{"compound": "Bi1 F6 Ni1", "space_group": "R3̄, rhombohedral", "method": "r²SCAN+U", "highest magnetic moment on any atom [μ_B]": 1.65, "saturation magnetic polarisation Js [T]": 0.11, "magnitude of the spin polarization at the Fermi level [%]": 62, "ferromagnetic stabilization energy relative to the lowest competing magnetic order [meV per magnetic atom]": 25.2}